First-principles data

When magnesium-doped c-GaN with a doping level of 10^16/cm³, grown in a hydrogen ambient at 10^0 bar (T_growth = 800 °C, anion share = 1) is calculated with VASP (PBEsol with hybrid band edges) (remark: hydrogen from H2 or its compound with the anion, whichever gives it the lower chemical potential), the acceptor energy level is 0.127 eV.

When a crystal of GeO2 with aluminum doping of 10^15.6 per cm³, thermally annealed at 650 °C following 1250 °C growth at anion share 1 under hydrogen at 10^0 bar is calculated with VASP (PBEsol) (remark: hydrogen from H2 or its compound with the anion, whichever gives it the lower chemical potential), the acceptor energy level is 0.112 eV.

We ran VASP (PBEsol) on a crystal of Cu2O with lithium doping of 10^18 per cm³, thermally annealed at 400 °C following 1100 °C growth at anion share 1 under hydrogen at 10^−2 bar (remark: hydrogen from H2 or its compound with the anion, whichever gives it the lower chemical potential) and found that its acceptor energy level is 0.145 eV.